First-principles data

r²SCAN+rVV10 predicts that copper monotelluride (space group P21/c) has an elastic shear modulus of 21 GPa and an elastic modulus of 56 GPa.